- InGaZnO4 (amorphous), In atom (bonded to 5 O; 3.20 Å from the defect) at an O vacancy holding two H (charge 0; as two H on metals; the missing O was bonded to 1 Ga and 3 Zn; nearest metals Zn at 1.7 Å, Zn at 1.9 Å, Zn at 2.5 Å, Ga at 3.1 Å and In at 3.4 Å): HSE06 on r2SCAN geometries (remark: such values missed their lab check, which had only other elements; a learned potential made the glass) ¹¹⁵In nuclear quadrupole coupling constant (C_Q) -95 MHz